Calculations on ZrSnPtSe3Te3 (Cm) with rev-vdW-DF2 (remark: doubtful: it includes the strain energy of another functional's geometry) yield a mixing energy relative to ZrPt$_{2}$Se$_{3}$Te$_{3}$ and ZrSn$_{2}$Se$_{3}$Te$_{3}$ in the P3m1 structure of -6.761 meV atom⁻¹.